Calculated properties

At the PET-OMAD-S (machine-learned potential) level, calcite lutetium borate shows a bulk modulus of 110 GPa.